Calculated properties

Task: estimate the rev-vdW-DF2 result for tungsten triselenide (P4/ncc) (remark: doubtful).
Answer: energy relative to the P-421m phase -92.67 meV atom⁻¹